First-principles data

[r2SCAN meta-GGA] IrCu₂(0001) slab (P-3m1), 6.3 Å thick film: mean nearest-neighbour distance = 2.629 Å, vertical distance between the film's topmost and bottommost nuclei = 4.284 Å, shortest interatomic contact = 2.629 Å
[r2SCAN meta-GGA] BaNi₂Si(10-10) slab (P6₃/mmc), 13.9 Å thick film: mean nearest-neighbour distance = 2.491 Å, vertical distance between the film's topmost and bottommost nuclei = 13.21 Å, shortest interatomic contact = 2.293 Å
[GGA-PBEsol] MgTiZn2, (110) film, about 9 Å thick, with Al for the outermost Mg: mean nearest-neighbour distance = 2.690 Å, thickness between the outermost atoms = 6.935 Å, separation between a replacement atom and the closest atom in the rest of the thin film = 2.710 Å
[r2SCAN meta-GGA] Nb2W2Mo3 (C2/m), (001) surface, 21.1 Å film: mean nearest-neighbour distance = 2.687 Å, vertical distance between the film's topmost and bottommost nuclei = 19.91 Å, shortest interatomic contact = 2.516 Å
[r2SCAN+D3(BJ)] titanium dichloride (TiCl₂) (R3m), freestanding sheet, 2-layer slab: mean nearest-neighbour distance = 2.452 Å, thickness between the outermost atoms = 9.413 Å, average spacing between neighboring layers = 6.253 Å
[r2SCAN meta-GGA] Pt₄Cu₅(100) slab (I4/mmm), 7.9 Å thick film: mean nearest-neighbour distance = 2.532 Å, vertical distance between the film's topmost and bottommost nuclei = 6.528 Å, shortest interatomic contact = 2.471 Å
[r2SCAN meta-GGA] W4Mo2C3 (Cm), (010) surface, 4.5 Å film: mean nearest-neighbour distance = 2.051 Å, vertical distance between the film's topmost and bottommost nuclei = 3.079 Å, shortest interatomic contact = 2.023 Å
[r2SCAN meta-GGA] Sc₂GeTe₄(001) slab (P-1), 19.2 Å thick film: mean nearest-neighbour distance = 2.815 Å, vertical distance between the film's topmost and bottommost nuclei = 19.09 Å, shortest interatomic contact = 2.668 Å